crystal & symmetry & system & method & surface energy [J m-2] \\
\hline
triclinic ZnCu$_{2}$SiSe$_{3}$S(010) slab & P1, triclinic & - & r2SCAN+rVV10 & 0.60 \\
hexagonal CrScC$_{2}$(10-11) slab & P6$_{3}$/mmc, hexagonal & - & r²SCAN & 2.23 \\
Ta4Ru & R-3m & (11-20) surface & r²SCAN & 2.71 \\
orthorhombic Al$_{9}$Ir$_{3}$Ca$_{2}$(001) slab & Cmcm, orthorhombic & - & r²SCAN & 1.45 \\